## KPdH in Cmcm, neutral Pd vacancy defect, calculated in a cell of 36 atoms
r2SCAN results
mean outward NN displacement Δr around the defect: 0.031 Å
maximum host-atom displacement: 0.370 Å

## Zr8Ge2C3N3 in P-3m1, neutral Ge vacancy defect, calculated in a cell of 48 atoms
r2SCAN results
mean outward NN displacement Δr around the defect: -0.040 Å
maximum host-atom displacement: 0.088 Å

## Sr3Ti2SnO9 in P-3m1, neutral Ti-on-Sr antisite (site 1 of 2), calculated in a cell of 30 atoms
PBEsol results
remark: doubtful: the cell's symmetry or starting geometry may have kept it from a lower structure
mean outward NN displacement Δr around the defect: -0.030 Å
maximum host-atom displacement: 0.739 Å

## TiRuO3 in R-3, neutral Ti-on-Ru antisite, calculated in a cell of 40 atoms
r2SCAN results
mean outward NN displacement Δr around the defect: -0.087 Å
maximum host-atom displacement: 0.259 Å

## CaV4O8 in P1, neutral O vacancy defect (site 7 of 8), calculated in a cell of 26 atoms
r2SCAN results
mean outward NN displacement Δr around the defect: 0.161 Å

## Cr2GaSe4 in Fd-3m, neutral Ga-on-Se antisite, calculated in a cell of 28 atoms
r2SCAN results
mean outward NN displacement Δr around the defect: 0.081 Å
maximum host-atom displacement: 0.155 Å

## Ca3Rh8In in Cm, neutral Ca-on-Rh antisite (site 4 of 4), calculated in a cell of 36 atoms
r2SCAN results
mean outward NN displacement Δr around the defect: 0.077 Å
maximum host-atom displacement: 0.169 Å

## ordered HfSe1.5Te0.5 in Cm, neutral Se vacancy defect (site 2 of 6), calculated in a cell of 36 atoms
r2SCAN+D3(BJ) results
mean outward NN displacement Δr around the defect: 0.397 Å
maximum host-atom displacement: 0.404 Å

## Fe3Co2Pd4Ni3 in Pmm2, neutral Pd vacancy defect (site 2 of 4), calculated in a cell of 48 atoms
r2SCAN results
mean outward NN displacement Δr around the defect: -0.085 Å
maximum host-atom displacement: 0.156 Å

## SrIr2Zn in R-3m, neutral Ir vacancy defect, calculated in a cell of 32 atoms
r2SCAN results
mean outward NN displacement Δr around the defect: -0.069 Å
maximum host-atom displacement: 0.260 Å

## InGaTe3 in P1, neutral Te vacancy defect (next to 2 Ga and 1 In), calculated in a cell of 30 atoms
r2SCAN results
mean outward NN displacement Δr around the defect: -0.692 Å
maximum host-atom displacement: 1.586 Å

## RbMnAs in P4/nmm, neutral As vacancy defect, calculated in a cell of 24 atoms
PBEsol results
remark: doubtful: this method may have relaxed the cell to another structure than the given one
mean outward NN displacement Δr around the defect: -0.002 Å
maximum host-atom displacement: 0.057 Å